Simulation summary

r²SCAN predicts that PtAgAu6 in P4/mmm, #123 has an Im ε_inter at ħω = 0.5 eV of 124, an Im ε_inter at ħω = 0.75 eV of 41, an Im ε_inter at ħω = 1 eV of 17, an Im ε_inter at ħω = 1.25 eV of 13, an Im ε_inter at ħω = 1.5 eV of 13 and an Im ε_inter at ħω = 2 eV of 11.

r²SCAN predicts that LiVTe2 in C2/m, #12 has an Im ε_inter at ħω = 0.5 eV of 7.9, an Im ε_inter at ħω = 0.75 eV of 11, an Im ε_inter at ħω = 1 eV of 10, an Im ε_inter at ħω = 1.25 eV of 4.6, an Im ε_inter at ħω = 1.5 eV of 3.8 and an Im ε_inter at ħω = 2 eV of 5.7.

r²SCAN gives Sr2Ag4In3Al in P-4m2, #115 an Im ε_inter at ħω = 3 eV of 4.8 and an Im ε_inter at ħω = 5 eV of 4.1.

r²SCAN gives TiFeCo2Ir2Ga2 in P-4m2 an Im ε_inter at ħω = 0.5 eV of 18, an Im ε_inter at ħω = 0.75 eV of 9.3, an Im ε_inter at ħω = 1 eV of 13, an Im ε_inter at ħω = 1.25 eV of 15, an Im ε_inter at ħω = 1.5 eV of 20 and an Im ε_inter at ħω = 2 eV of 26.

r2SCAN+rVV10 predicts that ScP2S6 in R3, #146 has an Im ε_inter at ħω = 3 eV of 1.7 and an Im ε_inter at ħω = 5 eV of 8.7.

r²SCAN predicts that ScCu3 in Pmmn, #59 has an Im ε_inter at ħω = 3 eV of 12 and an Im ε_inter at ħω = 5 eV of 9.6.

r²SCAN predicts that CuAu2Zn in P4/mmm, #123 has an Im ε_inter at ħω = 3 eV of 9.2 and an Im ε_inter at ħω = 5 eV of 4.5.

r²SCAN gives YNi4Zn8 in I4/mmm, #139 an Im ε_inter at ħω = 0.5 eV of 72, an Im ε_inter at ħω = 0.75 eV of 37, an Im ε_inter at ħω = 1 eV of 27, an Im ε_inter at ħω = 1.25 eV of 18, an Im ε_inter at ħω = 1.5 eV of 15 and an Im ε_inter at ħω = 2 eV of 17.

r²SCAN predicts that Ca6Tl5Sn in Cmmm, #65 has an Im ε_inter at ħω = 0.5 eV of 59, an Im ε_inter at ħω = 0.75 eV of 30, an Im ε_inter at ħω = 1 eV of 24, an Im ε_inter at ħω = 1.25 eV of 19, an Im ε_inter at ħω = 1.5 eV of 13 and an Im ε_inter at ħω = 2 eV of 6.2.

r2SCAN+rVV10 predicts that Y2SeBr2 in R-3m, #166 has an Im ε_inter at ħω = 3 eV of 0.41 and an Im ε_inter at ħω = 5 eV of 1.1.

r²SCAN predicts that PdCu3Ga8 in Pm-3m, #221 has an Im ε_inter at ħω = 3 eV of 11 and an Im ε_inter at ħω = 5 eV of 4.1.

r²SCAN predicts that LaSn in Cmcm, #63 has an Im ε_inter at ħω = 0.5 eV of 20, an Im ε_inter at ħω = 0.75 eV of 18, an Im ε_inter at ħω = 1 eV of 18, an Im ε_inter at ħω = 1.25 eV of 15, an Im ε_inter at ħω = 1.5 eV of 16 and an Im ε_inter at ħω = 2 eV of 16.

r²SCAN gives ZnAl8 in I4/mmm, #139 an Im ε_inter at ħω = 3 eV of 7.8 and an Im ε_inter at ħω = 5 eV of 1.4.

r²SCAN gives Co2NiAl4 in R-3m, #166 an Im ε_inter at ħω = 0.5 eV of 30, an Im ε_inter at ħω = 0.75 eV of 36, an Im ε_inter at ħω = 1 eV of 35, an Im ε_inter at ħω = 1.25 eV of 36, an Im ε_inter at ħω = 1.5 eV of 27 and an Im ε_inter at ħω = 2 eV of 13.

r²SCAN gives Zn5Ga4 in I4/mmm an Im ε_inter at ħω = 3 eV of 7.8 and an Im ε_inter at ħω = 5 eV of 1.5.

r²SCAN predicts that ScCuSi2 in Cmcm, #63 has an Im ε_inter at ħω = 3 eV of 15 and an Im ε_inter at ħω = 5 eV of 9.2.

r2SCAN+rVV10 predicts that U3ScSb5 in P63/mcm, #193 has an Im ε_inter at ħω = 0.5 eV of 37, an Im ε_inter at ħω = 0.75 eV of 26, an Im ε_inter at ħω = 1 eV of 23, an Im ε_inter at ħω = 1.25 eV of 22, an Im ε_inter at ħω = 1.5 eV of 20 and an Im ε_inter at ħω = 2 eV of 22.

r²SCAN gives Fe2Ir in Cmcm, #63 an Im ε_inter at ħω = 3 eV of 20 and an Im ε_inter at ħω = 5 eV of 9.0.

r²SCAN gives CeAm2N3 in Immm an Im ε_inter at ħω = 0.5 eV of 31, an Im ε_inter at ħω = 0.75 eV of 21, an Im ε_inter at ħω = 1 eV of 21, an Im ε_inter at ħω = 1.25 eV of 12, an Im ε_inter at ħω = 1.5 eV of 7.8 and an Im ε_inter at ħω = 2 eV of 4.8.

r²SCAN gives TaNiZn in Pmma, #51 an Im ε_inter at ħω = 3 eV of 21 and an Im ε_inter at ħω = 5 eV of 12.

r2SCAN+rVV10 predicts that Sc5MgSb6 in C2/m, #12 has an Im ε_inter at ħω = 3 eV of 14 and an Im ε_inter at ħω = 5 eV of 7.5.

r²SCAN gives Zr3ZnAl in Cmcm, #63 an Im ε_inter at ħω = 3 eV of 15 and an Im ε_inter at ħω = 5 eV of 8.0.

r²SCAN predicts that Nb4GaSi in P4/mcc, #124 has an Im ε_inter at ħω = 3 eV of 17 and an Im ε_inter at ħω = 5 eV of 11.

r²SCAN predicts that Co4InSn6 in I-42m, #121 has an Im ε_inter at ħω = 3 eV of 23 and an Im ε_inter at ħω = 5 eV of 10.